DFT results

Compound; Space group; Case; Functional; Remark; Result
α-cristobalite SiO₂(101) terminated by 4.9 non-geminal single silanol groups per nm²; -; "reaction O-Hf(C5H5)(NMe2)2* + H → O-Hf(C5H5)(NMe2)* + HNMe2 (ligand's removal by a hydrogen atom; following O-H* + HfCp(NMe2)3 → O-Hf(C5H5)(NMe2)2* + HNMe2; the grafted Hf is bonded to one O of the surface), lateral cell area of 1.63 nm²"; ωB97M-V//r²SCAN+rVV10; "not checked against measurements; other bonds change too"; "energy change on going from the separated reactants to the separated products -0.42 eV; reaction energy ΔE, separated reactants → adsorbed products (before desorption) -1.62 eV; desorption energy of the gaseous product 1.19 eV"
HfO₂; Pca2₁; Kᵢ, Δμi = 0 for all elements, relative to the elemental phases; rev-vdW-DF2 with HSE06 band edges; "a lower state may be missing; not checked against measurements"; "formation energy (EF = Eg/2) 5.97 eV; equilibrium charge state for a mid-gap Fermi level 1 e"
amorphous Si₃N₄ with 4.3×10¹⁴ cm⁻² NH₂ and 4.3×10¹⁴ cm⁻² NH; -; (dimethylamino)dimethyl(3,3,3-trifluoropropyl)silane adsorbed, slab cell with a surface area of 1.16 nm²; optB88-vdW//r²SCAN+rVV10; "not checked against measurements; one patch of a glass that a learned potential made; the slab has a lower form"; adsorption energy of the intact molecule, negative when bound -1.06 eV
NiSi₂; -; (331) slab, fluorite structure, unreconstructed, terrace ending in a whole Si-Ni-Si layer, vicinal to (111), third lowest-energy edge termination in PBEsol at midway chemical potentials, whose least coordinated atom is Si with 4 neighbours, with 1 more Si atom per period than the crystal and its terraces would have; PBEsol; not checked against measurements; E_surf (chemical potentials midway between the pure elements' limits) 1.63 J m-2